VMo3 (Fm-3m), (110) surface, 8.7 Å film; HSE06 (remark: doubtful); density of states within about 0.2 eV of the Fermi level: 0.557 states/eV per atom
Ni$_{4}$ZnAl$_{3}$ (P4/mmm); PBEsol; density of states within about 0.2 eV of the Fermi level: 0.439 states/eV per atom; shear modulus (Hill average): 65.27 GPa; Young's modulus (Hill average): 173.9 GPa; elastic constant C11: 204.5 GPa; elastic constant C12: 158.1 GPa; elastic constant C13: 156.5 GPa
WRh$_{2}$ (Pnma), (010) surface plane, 4.3 Å film; WC; density of states within about 0.2 eV of the Fermi level: 1.193 states/eV per atom
Fe$_{2}$Co$_{2}$Al (R-3m); TM; density of states within about 0.2 eV of the Fermi level: 0.528 states/eV per atom; spin polarisation near the Fermi level: -23.67 %; largest spin moment on one atom: 2.556 μB
SrGaSi (P-6m2), (11-20) surface plane, 10.4 Å film; r²SCAN; density of states within about 0.2 eV of the Fermi level: 0.371 states/eV per atom
CuSn$_{4}$ (P4/nbm), (100) surface plane, 12.6 Å film; r²SCAN (remark: doubtful: the cells may differ in a second way, such as a distortion that only some of them made, so their differences needn't come from the stated change); density of states within about 0.2 eV of the Fermi level: 0.399 states/eV per atom
Y4BiTe3 (I4/mmm), (100) surface, 12.2 Å film; r²SCAN; density of states within about 0.2 eV of the Fermi level: 0.494 states/eV per atom
Sc$_{2}$HfIr$_{3}$ (P4/mmm), (110) surface plane, 4.4 Å film; r²SCAN (remark: doubtful); density of states within about 0.2 eV of the Fermi level: 0.607 states/eV per atom